Computed values

crystal & case & theory & remark & relative energy of the final state (zero: separated neutral dangling bond and H$_2$ gas molecule) [eV] & total-energy change from separated reactants to separated products [eV] \\
\hline
unsaturated bond on a Ga atom bonded to three N atoms, close to the interface of Si$_3$N$_4$ on the polar faces of Al$_{0.25}$Ga$_{0.75}$N & 0.6 Å into the Al0.25Ga0.75N from interface 1, the metal face, (0001), of Al0.25Ga0.75N against Si3N4, total charge 0, reaction: Ga• + H2 → Ga-H + H & LC-ωPBE & one path at one site in one model; the released atom ends up bonded, not free; an end point may not be fully relaxed; not checked against measurements & 0.99 & 0.89 \\